Simulation summary

Q: What does r2SCAN+U+rVV10 give for MnMo2F12 (No. 2)?
A: The mean atoms-in-molecules (AIM) basin volume for Mn is 9.7 Å^3, the mean atoms-in-molecules (AIM) basin volume for Mo is 9.1 Å^3 and the mean atoms-in-molecules (AIM) basin volume for F is 14.4 Å^3.